Simulation summary

r²SCAN run on W5MoCr4 (P4/mmm) finished: ρλ product along the least favorable axis = 14.8 ×10⁻¹⁶ Ω m², current spin polarisation P = -22 %
r2SCAN+rVV10 run on orthorhombic KTlCu₂Br₄ (I222) finished: normalized first moment of the occupied Cu 3d projected density of states about the VBM = -1.16 eV, number of electrons in occupied 4p states per Br atom = 5.5, normalized first moment of the occupied Br 4p projected density of states about the VBM = -3.07 eV
r2SCAN+rVV10 run on cubic K₃TeF (Pm3̄m) finished: average QTAIM atomic volume of K = 21.2 Å3, average QTAIM atomic volume of Te = 61.4 Å3, average QTAIM atomic volume of F = 16.5 Å3
r²SCAN run on hexagonal LaScZn₄ (P6/mmm) finished: ε2 at 0.5 eV excluding the intraband (Drude) term = 54, ε2 at 0.75 eV excluding the intraband (Drude) term = 38, ε2 at 1 eV excluding the intraband (Drude) term = 29, ε2 at 1.25 eV excluding the intraband (Drude) term = 23, ε2 at 1.5 eV excluding the intraband (Drude) term = 20, ε2 at 2 eV excluding the intraband (Drude) term = 13
r2SCAN+U run on rhombohedral Cs₃Y₃PuO₈ (R3̄m) finished: number of electrons in occupied 5p states per Cs atom = 5.9, normalized first moment of the occupied Cs 5p projected density of states about the VBM = -8.76 eV, number of electrons in occupied 4d states per Y atom = 1.2, normalized first moment of the occupied Y 4d projected density of states about the VBM = -2.77 eV, number of electrons in occupied 6d states per Pu atom = 1.5, normalized first moment of the occupied Pu 6d projected density of states about the VBM = -3.23 eV
r2SCAN+rVV10 run on orthorhombic LaAs₂ (Cmce) finished: reflectance (λ = 450 nm) = 34 %, reflectance (λ = 550 nm) = 42 %, reflectance (λ = 633 nm) = 45 %, reflectance (λ = 650 nm) = 46 %
HSE06 run on rhombohedral Na₃CuCl₆ (R3̄m) finished: largest magnitude of the magnetisation integrated over one Cu-centred atomic sphere = 0.82 Bohr magnetons, largest magnitude of the magnetisation integrated over one Cl-centred atomic sphere = 0.15 Bohr magnetons
r²SCAN run on tetragonal SrRhPdGa₂ (I4̄m2) finished: main component Vzz of the EFG tensor at Sr = -6.49 ×10²¹ V/m², EFG asymmetry parameter η at the Sr site = 0.00, Sr NQCC (absolute value) = 47.9 MHz, highest Sr NQR frequency = 7.98 MHz, main component Vzz of the EFG tensor at Rh = 0.25 ×10²¹ V/m², EFG asymmetry parameter η at the Rh site = 0.00
r²SCAN run on monoclinic Li₄CrO₅ (C2/c) finished: m*_DOS (electrons) = 14 m₀, effective conduction band density of states (300 K) = 1.3e+21 cm⁻³, energy separation to the next conduction band = 0.00 eV, hole effective mass mp* = 2.7 m₀, effective hole mass for density of states calculations = 5.6 m₀, effective density of states at the valence band edge at room temperature = 3.4e+20 cm⁻³
HSE06 run on triclinic C₈H₈N₂O₄S₂ (P1̄) finished: calculated E_gap = 5.19 eV
r²SCAN run on rhombohedral Na₃Cr₃SiS₈ (R3̄m) finished: Weiss temperature = -11 K
r2SCAN+rVV10 run on monoclinic C₁₂H₁₀O₄PbS₂ (C2/c) finished: cell volume per atom = 11.0 Å^3/atom
r2SCAN+rVV10 run on monoclinic Na₂LaCeSe₄ (P2/m) finished: magnetic moment = 0.00 μB/atom
r²SCAN run on cubic MnCoPtGa (F4̄3m) finished: ε2 at 0.5 eV excluding the intraband (Drude) term = 30, ε2 at 0.75 eV excluding the intraband (Drude) term = 7.8, ε2 at 1 eV excluding the intraband (Drude) term = 4.7, ε2 at 1.25 eV excluding the intraband (Drude) term = 4.9, ε2 at 1.5 eV excluding the intraband (Drude) term = 7.8, ε2 at 2 eV excluding the intraband (Drude) term = 11
r2SCAN+rVV10 run on monoclinic Ca₃LaY₂Te₆ (C2/m) finished: average QTAIM atomic volume of Ca = 14.6 Å3, average QTAIM atomic volume of La = 24.3 Å3, average QTAIM atomic volume of Y = 17.6 Å3, average QTAIM atomic volume of Te = 44.7 Å3
r²SCAN run on monoclinic IrPd₃B₂ (Pm) finished: number of electrons in occupied 5d states per Ir atom = 7.9, centroid of the occupied Ir 5d PDOS (EF = 0) = -3.27 eV, number of electrons in occupied 4d states per Pd atom = 9.1, centroid of the occupied Pd 4d PDOS (EF = 0) = -3.54 eV, number of electrons in occupied 2p states per B atom = 2.4, centroid of the occupied B 2p PDOS (EF = 0) = -4.94 eV